Calculated properties

At the PBE0-D3(BJ)//ωB97X-D3(BJ) level, the gas-phase dissociation CH3 → CH2 + H (remark: not checked against measurements) shows a D_0 of 4.63 eV.
At the PBE0-D3(BJ)//ωB97X-D3(BJ) level, the gas-phase dissociation Hf(NH2) → Hf + NH2 (remark: not checked against measurements; an atom's spin-orbit lowering may be too small) shows a D_0 of 4.37 eV.
According to B2GP-PLYP-D3(BJ)//ωB97X-D3(BJ), the gas-phase dissociation NHtBu → (CH3)2CNH + CH3 (parent molecule: tert-butylaminyl radical) (remark: not checked against measurements) has a D_0 of 0.52 eV.
According to PBE0-D3(BJ)//ωB97X-D3(BJ), the gas-phase dissociation Zn(allyl)Me → Zn(allyl) + CH3 (remark: not checked against measurements) has a D_0 of 2.91 eV.
According to r2SCAN-D4//ωB97X-D3(BJ), the gas-phase dissociation GaMe2(CH2tBu) → GaMe2 + CH2tBu (remark: not checked against measurements) has a D_0 of 2.85 eV.
According to CCSD(T)//ωB97X-D3(BJ), the gas-phase dissociation WF2(NH2) → WF(NH2) + F (remark: not checked against measurements; a ground state's spin is unsure) has a D_0 of 5.74 eV.
At the B2GP-PLYP-D3(BJ)//ωB97X-D3(BJ) level, the gas-phase dissociation Me2O → OCH3 + CH3 (parent molecule: dimethyl ether) (remark: not checked against measurements) shows a D_0 of 3.44 eV.
At the ωB97M-V//ωB97X-D3(BJ) level, the gas-phase dissociation InMe(NH2) → InMe + NH2 (remark: not checked against measurements) shows a D_0 of 1.64 eV.
At the r2SCAN-D4//ωB97X-D3(BJ) level, the gas-phase dissociation AcOMe → CH3CO + OCH3 (parent molecule: methyl acetate) (remark: not checked against measurements) shows a D_0 of 4.02 eV.
At the ωB97M-V//ωB97X-D3(BJ) level, the gas-phase dissociation HfCl2(NMe2) → HfCl2 + NMe2 (remark: not checked against measurements) shows a D_0 of 3.94 eV.
At the ωB97M-V//ωB97X-D3(BJ) level, the gas-phase dissociation CF2=CH → CF2 + CH (parent molecule: 2,2-difluorovinyl radical) (remark: not checked against measurements) shows a D_0 of 4.81 eV.
At the CCSD(T)//ωB97X-D3(BJ) level, the unimolecular decomposition of NiHF(g) to NiF(g) and H(g) (remark: not checked against measurements) shows a D_0 of 2.79 eV.
According to B2GP-PLYP-D3(BJ)//ωB97X-D3(BJ), the gas-phase dissociation AlMe2(nPr) → AlMe(nPr) + CH3 (remark: not checked against measurements) has a D_0 of 3.46 eV.
According to ωB97M-V//ωB97X-D3(BJ), the gas-phase dissociation SiMe(OEt) → SiMe + OEt (remark: not checked against measurements; a structure keeps a stray imaginary mode) has a D_0 of 4.71 eV.
At the r2SCAN-D4//ωB97X-D3(BJ) level, the unimolecular decomposition of MoOCl(OH)(g) to MoCl(OH)(g) and O(g) (remark: not checked against measurements) shows a D_0 of 6.81 eV.
At the r2SCAN-D4//ωB97X-D3(BJ) level, the gas-phase dissociation InCl2(StBu) → InCl2 + StBu (remark: not checked against measurements) shows a D_0 of 2.78 eV.
According to CCSD(T)//ωB97X-D3(BJ), the gas-phase dissociation GeHFCl → GeHF + Cl (remark: not checked against measurements) has a D_0 of 2.50 eV.
At the PBE0-D3(BJ)//ωB97X-D3(BJ) level, the gas-phase dissociation RuCp(SiH3)(CO)2 → RuCp(SiH3)(CO) + CO (remark: not checked against measurements) shows a D_0 of 2.09 eV.
At the ωB97M-V//ωB97X-D3(BJ) level, the gas-phase dissociation AlCpH → AlCp + H (remark: not checked against measurements) shows a D_0 of 1.04 eV.
At the CCSD(T)//ωB97X-D3(BJ) level, the gas-phase dissociation ZnCl(OiPr) → ZnCl + OiPr (remark: not checked against measurements) shows a D_0 of 3.88 eV.
At the PBE0-D3(BJ)//ωB97X-D3(BJ) level, the gas-phase dissociation Ge(NMe2) → Ge + NMe2 (remark: not checked against measurements; an atom's spin-orbit lowering may be too small) shows a D_0 of 3.13 eV.
At the PBE0-D3(BJ)//ωB97X-D3(BJ) level, the gas-phase dissociation Al(CH2Ph)Cl2 → AlCl2 + CH2Ph (remark: not checked against measurements) shows a D_0 of 2.86 eV.
At the CCSD(T)//ωB97X-D3(BJ) level, cleavage of the AsO–OH bond in gas-phase AsO(OH) (remark: not checked against measurements) shows a D_0 of 3.94 eV.
At the CCSD(T)//ωB97X-D3(BJ) level, the gas-phase dissociation RuMeCl3 → RuCl3 + CH3 (remark: not checked against measurements; some of this molecule's thresholds have a large triples correction; a ground state's spin is unsure) shows a D_0 of 2.06 eV.